{"compound": "tetragonal BSi₂As", "space_group": "I-42d, No. 122", "method": "r2SCAN", "cell length a [Å]": 5.085, "length of lattice vector c [Å]": 10.04, "mass per unit volume [g/cm3]": 3.630, "mean nearest-neighbour distance [Å]": 2.117}
{"compound": "monoclinic AlGaB₂P₄", "space_group": "Pm, No. 6", "system": "-1.6% biaxial strain in the (100) plane", "method": "HSE06", "calculated Eg [eV]": 1.0}
{"compound": "trigonal BaK₂O₂", "space_group": "P-3m1, No. 164", "method": "r2SCAN", "formation energy [eV/atom]": -1.8}
{"compound": "monoclinic HfTe₂Se", "space_group": "P2₁/m, No. 11", "method": "LDA", "electronic DOS in a window of about ±0.4 eV centered on the Fermi energy [states/eV per atom]": 0.258, "mixing enthalpy with respect to P21/m HfSe₃ and P21/m HfTe₃ [meV/atom]": -17.66}
{"compound": "RuPd5", "space_group": "P-62m", "system": "+3% uniaxial strain along [11-20]", "method": "PBEsol", "remark": "without LO-TO splitting", "ω_max(Γ) [cm-1]": 230}
{"compound": "BaCu3In", "space_group": "I4mm", "method": "HSE06", "calculated Eg [eV]": 0.0}
{"compound": "cubic InZnPtTi", "space_group": "F-43m, No. 216", "method": "MACE-MPA-0 (machine-learned potential)", "shear modulus (VRH average) [GPa]": 24.06, "Hill-averaged Young's modulus [GPa]": 68.26, "elastic constant C11 [GPa]": 142.1, "elastic constant C12 [GPa]": 138.8, "elastic constant C44 [GPa]": 72.37, "isotropic Poisson ratio (VRH)": 0.419}
{"compound": "rhombohedral CaB₂GeO₆", "space_group": "R-3, No. 148", "method": "TM", "remark": "doubtful", "electron band mass [m_0]": 1.33}
{"compound": "CsLiSnBr4Cl2", "space_group": "C2", "system": "-1% biaxial strain in the (001) plane", "method": "HSE06", "lowest zone-center optical phonon frequency (negative if imaginary) [cm-1]": 26.39}
{"compound": "CdN6", "space_group": "C2", "system": "at 5 GPa", "method": "PBEsol", "remark": "without LO-TO splitting", "ω_max(Γ) [cm-1]": 2177}
{"compound": "β-BeO", "system": "+2% uniaxial strain along [110]", "method": "HSE06", "calculated Eg [eV]": 9.0, "expt.": "unstrained BeO (P63mc): band gap = 10.6 eV"}
{"compound": "beta-Cu₃Ti", "system": "-1% uniaxial strain along [010]", "method": "r2SCAN+D3(BJ)-ATM", "mean atomic volume [Å³ per atom]": 12}